DFT results

rhombohedral LaNi2Si in R-3m, No. 166 | DFT (r2SCAN) (remark: not checked against measurements) | La s-orbital share of the PDOS at EF: 3 % | La-p fraction of the projected DOS at the Fermi energy: 1 % | La d contribution to the projected density of states at the Fermi level: 30 % | La f partial DOS at EF (normalised to the sum of all partial DOS): 3 % | Ni s-orbital share of the PDOS at EF: 3 % | Ni-p fraction of the projected DOS at the Fermi energy: 4 %
amorphous In-Ga oxide (In:Ga = 1:1), Ga atom (neighbours O at 1.81, 1.82 and 1.87 Å; nearest metal Ga at 3.12 Å; 1.87 Å from the defect) at an O vacancy (charge +1; the missing O was bonded to 1 In and 2 Ga; nearest metals Ga at 1.8 Å, Ga at 1.9 Å, In at 2.3 Å, In at 3.5 Å and Ga at 3.6 Å) | HSE06 on r2SCAN geometries (remark: a learned potential made the glass; this form is never the stable one in HSE06) | s-orbital spin population in the atom's PAW sphere: 0.028 electrons | p-electron spin moment of the atom within its PAW sphere: 0.051 electrons | d-projected spin population within the atomic PAW sphere: 0.015 electrons
removal of one neutral hydrogen atom from BH3⁺ in vacuum to leave BH2⁺ | ωB97M-V//ωB97X-D3(BJ) (remark: not checked against measurements) | dissociation energy at 0 K: 0.81 eV
HCl-mediated Y–O bond scission in the Y2O3 model cluster YCl2(H2O)-OY(OH)2(H2O) in water, route starting with metal binding of the new group, in 1 M pre-associated etchant with 3 extra explicit solvent waters | r2SCAN-D4/SMD//B3LYP-D4 (remark: this method missed its lab check; the metal has fewer neighbors than in many solids, so may react far more easily than its film; the metal may hold too few waters; ωB97M-V's barriers on metals are below measured ones; forms with a further bridge, which can be much lower, were left out) | Δ‡G at 25 °C (greatest increase from the reactants or any preceding local minimum): 62.5 kJ/mol | common logarithm of the transition-state theory (TST) rate per bond per second with 1 molar pre-associated etchant at 25 °C: 1.9
a-InGaZnO4, O atom (of a hydroxyl; neighbours Ga at 1.98 Å (which has 5 O), In at 2.14 Å (6 O); H at 0.988 Å; 0.99 Å from the defect) at interstitial H (charge -1; as a hydroxyl; nearest metals Ga at 2.5 Å, In at 2.6 Å, Zn at 2.8 Å, Zn at 2.9 Å and In at 3.1 Å) | DFT (r2SCAN) (remark: such values missed their lab check; a learned potential made the glass; it may ionize in a larger cell; metals trap two of the electrons, and in HSE06 such forms are almost never as stable as charge +1) | ¹⁷O QCC (C_Q): 6.00 MHz | quadrupole asymmetry parameter η: 0.69
GaAs (F-43m) at a substitutional Te doping level of 3.4×10²⁰ cm⁻³ (As-site dopant fraction x = 1.56%), non-SOC calculation, ordered array of neutral impurities, host at its undoped r2SCAN lattice constants | TASK on r2SCAN geometries (remark: not checked against measurements) | free-electron-to-donor ratio n/ND: 1
an isolated pair of neutral Na and Sc atoms, lowest electronic state found, spin-unrestricted | scalar-relativistic r2SCAN (remark: spin-contaminated, so the true ground state's may differ) | number of spin-up minus spin-down electrons with the atoms 0.2 Å apart: 0.00 | number of spin-up minus spin-down electrons with the atoms 1 Å apart: 0.00 | number of spin-up minus spin-down electrons with the atoms 1.1 Å apart: 0.00 | number of spin-up minus spin-down electrons with the atoms 1.2 Å apart: 0.00
MoOCl3 adsorbed on Mo(321) | rev-vdW-DF2 (remark: some starts fell apart, so it may be short-lived) | ΔZPE_ads: 0.02 eV | net Bader charge of the adsorbate: -1.92 e | work function change upon adsorption at one adsorbate per 1.11 nm²: 0.18 eV | highest harmonic vibrational frequency of the adsorbate: 511 cm⁻¹